{"formula": "thermal ALD of Ru on Ru(0001) from Ru(cymene)(chd), then HCOOH", "case": "doses: 10 Pa for 2 s then 100 Pa for 10 s, with 5 s purges, chd: 1,3-cyclohexadiene, cymene: p-cymene", "xc": "a mean-field microkinetic model on r²SCAN+rVV10//rev-vdW-DF2 (worse than guessing on published processes)", "remark": "this model missed its lab check; the model has no sink for the precursor's carbon, so any that stays limits growth; self-limited growth, with solid C favoured", "net areal density of Ru atoms added per cycle at 400 °C [atoms/nm²]": 0.78}
{"formula": "RuSi thermal ALD ([RuCl2(CO)3]2/purge/SiH4/purge) on RuSi(110) (CsCl-type, Ru/Si-terminated)", "case": "doses: 10 Pa for 2 s then 100 Pa for 10 s, with 5 s purges", "xc": "a mean-field microkinetic model on rev-vdW-DF2 (worse than guessing on published processes)", "remark": "this model missed its lab check; growth from the precursor alone may be false; the model has no sink for the precursor's carbon, so any that stays limits growth; some by-products' volatility is assumed; unlimited, CVD-like growth from an endless supply of gas, off the film's composition; the amount may depend on the film's assumed reach; the outcome rests on a by-product's vapour pressure, which is very unsure", "net areal density of Ru atoms added per cycle at 400 °C [atoms/nm²]": 71, "net areal density of Si atoms added per cycle at 400 °C [atoms/nm²]": 110}